Simulation summary

Within r2SCAN, tetragonal Ti$_{3}$N$_{3}$F in P4/mmm, no. 123 is found to have a shear modulus of 145 GPa and an elastic modulus of 362 GPa.
Within r2SCAN, MgZnO2 in I41/amd is found to have a shear modulus of 101 GPa and an elastic modulus of 255 GPa.
Within r²SCAN+U, rhombohedral NiMn$_{4}$O$_{5}$ in R$\bar{3}$m, no. 166 is found to have a shear modulus of 75 GPa and an elastic modulus of 196 GPa.
trigonal La$_{3}$Ga$_{3}$Al$_{2}$SnO$_{14}$ in P321, no. 150 was studied in r2SCAN, where its shear modulus equals 50 GPa and its elastic modulus equals 135 GPa.